Simulation summary

r2SCAN meta-GGA gives Al₄NiCuIr₂ (space group #21) a formation enthalpy of -0.7 eV atom⁻¹.
WC predicts that K₆O₂S (space group #162) (at 3 GPa) has a calculated bandgap of 1.2 eV.